Calculated properties

r2SCAN run on 6H-perovskite Ru₂ZnBa₃O₉ finished: elastic shear modulus = 52.8 GPa, E = 138 GPa, lateral contraction ratio ν = 0.31, ρ = 6.66 g/cc, bulk modulus under hydrostatic loading = 121 GPa, elastic anisotropy index Aᵁ = 0.29
r2SCAN run on Mn2Pd8S (P4/mmm) finished: elastic shear modulus = 49.5 GPa, E = 135 GPa, lateral contraction ratio ν = 0.36, ρ = 9.98 g/cc, bulk modulus under hydrostatic loading = 159 GPa, elastic anisotropy index Aᵁ = 0.45
r²SCAN+rVV10 run on Rb₃SbS₄ (Pnma) finished: elastic shear modulus = 9.4 GPa, E = 24.0 GPa, lateral contraction ratio ν = 0.28, ρ = 3.28 g/cc, bulk modulus under hydrostatic loading = 18.2 GPa, elastic anisotropy index Aᵁ = 0.24
r²SCAN+rVV10 run on Zn₂CdPBr₃ (Pm) finished: elastic shear modulus = 12.0 GPa, E = 31.7 GPa, lateral contraction ratio ν = 0.32, ρ = 4.52 g/cc, bulk modulus under hydrostatic loading = 28.3 GPa, elastic anisotropy index Aᵁ = 1.8
r2SCAN run on Zr₄TaIn₃ intermetallic (I4/mmm) finished: elastic shear modulus = 37.5 GPa, E = 101 GPa, lateral contraction ratio ν = 0.35, ρ = 8.58 g/cc, bulk modulus under hydrostatic loading = 112 GPa, elastic anisotropy index Aᵁ = 7.5
r²SCAN+rVV10 run on Y4Te3S4 (C2/m) finished: elastic shear modulus = 27.5 GPa, E = 71.0 GPa, lateral contraction ratio ν = 0.29, ρ = 4.76 g/cc, bulk modulus under hydrostatic loading = 56.5 GPa, elastic anisotropy index Aᵁ = 0.62
r2SCAN run on MgRhAu intermetallic (Cm) finished: elastic shear modulus = 50.6 GPa, E = 136 GPa, lateral contraction ratio ν = 0.34, ρ = 11.4 g/cc, bulk modulus under hydrostatic loading = 142 GPa, elastic anisotropy index Aᵁ = 1.6
r2SCAN run on NiZr₂N₂ (nickel zirconium nitride) (I4/mmm) finished: elastic shear modulus = 139 GPa, E = 349 GPa, lateral contraction ratio ν = 0.26, ρ = 7.41 g/cc, bulk modulus under hydrostatic loading = 240 GPa, elastic anisotropy index Aᵁ = 0.26
r2SCAN run on Ba₃Sr₄Mg₂ intermetallic (C2/m) finished: elastic shear modulus = 7.4 GPa, E = 18.5 GPa, lateral contraction ratio ν = 0.25, ρ = 2.93 g/cc, bulk modulus under hydrostatic loading = 12.2 GPa, elastic anisotropy index Aᵁ = 0.96
r2SCAN run on Al2CS (P-4m2) finished: elastic shear modulus = 74.6 GPa, E = 186 GPa, lateral contraction ratio ν = 0.25, ρ = 2.68 g/cc, bulk modulus under hydrostatic loading = 122 GPa, elastic anisotropy index Aᵁ = 0.85
r2SCAN run on TiAsO₄F (C2/c) finished: elastic shear modulus = 48.9 GPa, E = 117 GPa, lateral contraction ratio ν = 0.20, ρ = 3.81 g/cc, bulk modulus under hydrostatic loading = 48.9 GPa, elastic anisotropy index Aᵁ = 2.5
r2SCAN run on Pd₂NiGa intermetallic (Fmmm) finished: elastic shear modulus = 56.1 GPa, E = 152 GPa, lateral contraction ratio ν = 0.36, ρ = 10.5 g/cc, bulk modulus under hydrostatic loading = 176 GPa, elastic anisotropy index Aᵁ = 0.61